{"formula": "Ni substituting for Al at the Σ5 (310)[001] symmetric tilt grain boundary in CsCl-type NiAl", "case": "1.29 solute atoms per nm²", "xc": "r2SCAN", "remark": "not checked against measurements", "segregation energy from the same sort of site in bulk NiAl (negative if bound) (most stable site) [eV]": -0.61}